Calculated properties

Q: What does r²SCAN-D4//ωB97X-D3(BJ) give for the gas-phase dissociative ionization e⁻ + HCOOMe → CH3OCO + H⁺ + 2 e⁻ (parent molecule: methyl formate)?
A: The thermochemical threshold energy at 0 K is 17.64 eV.

Q: What does r²SCAN with a full core hole give for an O atom (neighbours Zn at 2.08 Å (which has 4 O), In at 2.18 Å (6 O), In at 2.19 Å (5 O), In at 2.27 Å (5 O)) in amorphous InGaZnO4 of low density (4.75 g/cm³) (defect-free, quenched sample 3, 1 eV broadening, energy scale calibrated to ZnO's measured peak) (remark: such values missed their lab check; a learned potential made the glass)?
A: The onset of the O K-edge absorption (where the cross-section reaches 0.25 Mb) is 531.71 eV, the centroid of the O K-edge absorption (over 528 to 548 eV) is 538.02 eV, the peak energy of the O K-edge absorption (1st of 3 peaks) is 533.1 eV, the peak energy of the O K-edge absorption (2nd of 3 peaks) is 537.6 eV and the peak energy of the O K-edge absorption (3rd of 3 peaks) is 539.3 eV.

Task: estimate the HSE06 on r²SCAN geometries result for an O atom (bonded to 3 Ga at 1.82 to 1.85 Å) in Ga2O3 in the amorphous phase (quenched sample no. 3, free of defects) (remark: such values missed their lab check; a learned potential made the glass).
Answer: quadrupole coupling C_Q of ¹⁷O 5.77 MHz

Q: What does harmonic transition-state theory on RPBE//rev-vdW-DF2 give for the reaction Cu(acac)2* → Cu(acac)* + acac* on Al-terminated θ-CuAl2(001) precovered with 1.1 acac per nm² (1.83 nm² cell, acac: acetylacetonate) (remark: the barrier may be far too high, as the path may not begin at the reactant's lowest pose; the surface itself rearranges; may be too fast, as any rise to the separated fragments isn't counted)?
A: The log10 of the reaction probability per collision from the gas (300 °C, if the layer doesn't block it) is 0.0.

Task: estimate the r²SCAN ΔSCF on r²SCAN+rVV10 geometries result for a C atom (in C12H33HfN4; bonded to 3 H and C; C-C 1.53 Å; one of 3 alike) of reacted Hf(NEtMe)4 (turned into C12H33HfN4 (with H from the slab, on O)) on α-quartz SiO2(0001) with a geminal silanol density of 9.7 nm⁻² (coverage = 0.70/nm2) (remark: not checked against measurements; other products may be lower).
Answer: core-level C 1s binding-energy shift (relative to C bonded to 3 H and C in gaseous Hf(NEtMe)4) -0.07 eV, initial-state part of the C 1s shift (relative to C bonded to 3 H and C in gaseous Hf(NEtMe)4) 0.51 eV and final-state (screening) part of the C 1s shift (relative to C bonded to 3 H and C in gaseous Hf(NEtMe)4) -0.58 eV

Q: What does optB88-vdW//r²SCAN+rVV10 give for methanesulfonic acid adsorbed on pristine TiN(100) (1.16 nm² supercell) (remark: not checked against measurements)?
A: The molecular adsorption energy (negative if bound) is -0.92 eV.

Task: estimate the PBEsol ΔSCF on r²SCAN+rVV10 geometries result for a surface Mo atom (bonded to 10 Mo, and to Si and Cl of the adsorbate; 0.1 Å above the adsorbate-free surface's top heavy atom; one of 3 alike) beside reacted SiHCl3 (split into SiH (on Mo) and 3 × Cl (on Mo)) on pristine Mo(110) (coverage = 0.89/nm2) (remark: its lab check passed, but had no case like this; other products may be lower).
Answer: core-level Mo 3d5/2 binding energy (from the Fermi level, calibrated to one measured line) 227.77 eV and core-level Mo 3d5/2 binding-energy shift (relative to the substrate's own line) -0.13 eV

Task: estimate the r²SCAN-D4/SMD//B3LYP-D4 with no outer waters result for the aqueous conversion of [Si(C3H2O4)(C3H3O4)(OH)(H2O)2] (octahedral, singlet, ligand bound by 3 carboxyl O, protonated at carboxyl O) to [Si(C3H2O4)2(H2O)2] (octahedral, singlet, ligand bound by 4 carboxyl O) (balanced by liquid water; ligand, in any protonation state: malonate) (remark: not checked against measurements).
Answer: standard Gibbs energy change at 25 °C -1.0 kJ/mol

Task: estimate the RPBE//rev-vdW-DF2 result for the transfer of hfac from adsorbed Ru(hfac)(CO) to the Ru(0001) surface to leave adsorbed Ru(CO) (hfac: hexafluoroacetylacetonate) (remark: this method puts whole depositions too far uphill).
Answer: reaction energy (each species adsorbed separately) 0.14 eV

Q: What does ωB97M-V without VV10//ωB97X-D3(BJ) give for gaseous CdBr2 (name: cadmium dibromide) (remark: not checked against measurements)?
A: The mean static electronic polarizability is 11.2 Å³.

Q: What does RPBE//rev-vdW-DF2 give for CHNCH/IrAl(110) with mixed Al/Ir termination (remark: the same calculation in rev-vdW-DF2 missed its lab check)?
A: The formation energy (against CH4(g), NH3(g) and H2(g)) is 3.81 eV.

Task: estimate the DFT-PBEsol result for the band of the umbrella of CH3 bonded to N (2 modes per cell) at the reacting site after the step O-H* + SiMe2(NMe2)2 → O-SiMe2(NMe2)* + HNMe2 on hydroxylated α-Al2O3(0001), with 15.3 bridging OH per nm² (1.4 nm² cell) (remark: such values missed their lab check in r2SCAN+rVV10; the product may have lower forms).
Answer: harmonic wavenumber (intensity-weighted mean) 1370 cm-1

Task: estimate the DD-RSH-CAM result for Ru at an interstitial site in GaP.
Answer: distance from the Ru atom to its nearest neighbour, Ga (charge +2) 2.55 Å, distance from the Ru atom to its nearest neighbour, Ga (charge +1) 2.51 Å, distance from the Ru atom to its nearest neighbour, Ga (charge 0) 2.48 Å and distance from the Ru atom to its nearest neighbour, P (charge -2) 2.36 Å

Task: estimate the r²SCAN-D4//ωB97X-D3(BJ) result for the gas-phase dissociative electron attachment e⁻ + MoO2(OMe) → MoO2⁻ + OCH3 (remark: not checked against measurements).
Answer: thermochemical threshold energy at 0 K 2.38 eV

Task: estimate the HSE06-D3(BJ)//r²SCAN+rVV10 result for the reaction Si-H* + MoO2Cl2 → Si-MoO2Cl* + HCl at a full inhibitor layer of butylphosphonic acid (bound by BuPO3H2 + H* → PC4H10O3* + H2; 5.1 per nm²), less one molecule per cell, on Si(100)-2×1:H, with a single H on every dimer atom (1.18 nm² supercell) (remark: not checked against measurements; a higher saddle may lie on the way; from a constrained structure, not a true saddle; the true top may be higher).
Answer: transition-state energy (relative to the separated reactants) 1.94 eV, activation barrier (from the adsorbed state) 2.91 eV and shift of the transition-state energy by the inhibitor (inhibited less uninhibited surface, each at its best site) 1.51 eV

Task: estimate the DFT-PBEsol result for monoclinic ZrO2 (P21/c) with uncompensated O vacancies on 1.56% of O sites (lattice-matched to the (001) plane of the polar phase at +2% biaxial strain, in its own lowest-energy orientation, Zr32O63 supercell) (remark: not checked against measurements).
Answer: mean static permittivity (at fixed strain) 20.4, static permittivity normal to the film (at fixed strain, with its long axis in the film's plane and its twofold axis in the film's plane) 23.4, mean optical permittivity 5.50, lowest principal static permittivity (at fixed strain) 17.1, middle principal static permittivity (at fixed strain) 20.7 and highest principal static permittivity (at fixed strain) 23.4

Task: estimate the harmonic transition-state theory on RPBE//rev-vdW-DF2 result for the CH3 + O → CH2 + OH reaction with all species adsorbed on Rh(211).
Answer: log10 of the forward rate constant in s⁻¹ (200 °C, per site at unit coverages) -1.6, log10 of the forward rate constant in s⁻¹ (300 °C, per site at unit coverages) 0.8, log10 of the forward rate constant in s⁻¹ (400 °C, per site at unit coverages) 2.5 and log10 of the backward rate constant in s⁻¹ (300 °C, per site at unit coverages) -0.6

Q: What does r²SCAN+rVV10//rev-vdW-DF2 give for CHC(CF3)O(ads) → CHC(CF2)O(ads) + F(ads) on the Cu(111) surface (remark: the same calculation in rev-vdW-DF2 missed its lab check)?
A: The activation barrier from the adsorbed reactant is 0.90 eV.

Q: What does ωB97M-V/SMD//B3LYP-D4 with no outer waters give for the [Hf(OH)4(H2O)2] species in an aqueous medium (six-coordinate, distorted octahedral, singlet spin state)?
A: The lowest Wiberg bond order from Hf to hydroxide is 0.76, the highest Wiberg bond order from Hf to hydroxide is 0.82, the lowest Wiberg bond order from Hf to water is 0.28 and the highest Wiberg bond order from Hf to water is 0.29.

Task: estimate the PBE0-D3(BJ)//ωB97X-D3(BJ) result for the gas-phase dissociation TiF4(thf) → TiF3(thf) + F (thf: tetrahydrofuran) (remark: not checked against measurements).
Answer: bond dissociation energy at 0 K 5.27 eV

Q: What does optB88-vdW//rev-vdW-DF2 give for the Si(CH3)2(OC(CF3)(CHC(CF3)(O)))/Ir(111) adsorption system (remark: the same calculation in rev-vdW-DF2 missed its lab check)?
A: The formation energy (against CH4(g), SiH4(g), H2O(g), HF(g) and H2(g)) is 6.47 eV.

Q: What does RPBE on rescaled r²SCAN geometries give for a free-standing 1.47 nm thick (110) film of RhAl [Pm-3m] (7 atomic layers, 300 K, current along [1-10]) (remark: not checked against measurements)?
A: The ballistic conductance per width (Fermi level shifted by -0.2 eV) is 7.04 G₀/nm, the ballistic conductance per width (Fermi level shifted by -0.1 eV) is 6.89 G₀/nm, the ballistic conductance per width (Fermi level shifted by +0.1 eV) is 7.21 G₀/nm and the ballistic conductance per width (Fermi level shifted by +0.2 eV) is 8.71 G₀/nm.

Q: What does HSE06 on r²SCAN geometries give for an O atom (neighbours Ga at 1.82 Å (which has 4 O), Ga at 2.05 Å (5 O), In at 2.19 Å (5 O); 2.48 Å from the defect) at an O vacancy holding one H (charge -1; as H on metal; the missing O was bonded to 1 In and 2 Ga; nearest metals In at 1.5 Å, Ga at 1.7 Å, Ga at 2.7 Å, Ga at 3.5 Å and In at 3.7 Å) in amorphous indium gallium oxide with an atomic In:Ga ratio of 1:1 (remark: such values missed their lab check; a learned potential made the glass; metals trap two of the electrons, and in HSE06 such forms are almost never as stable as charge +1)?
A: The quadrupole coupling C_Q of ¹⁷O is 5.97 MHz and the field-gradient asymmetry η is 0.09.

Task: estimate the r²SCAN+rVV10 result for wurtzite AlN with Ca on 8.33% of the cation sites and Si on 8.33% of the cation sites ((0001) film at +2% biaxial strain, one quasi-random Al40Ca4Si4N48 cell) (remark: this method missed its lab check).
Answer: optical permittivity perpendicular to c 4.41 and optical permittivity along c 4.54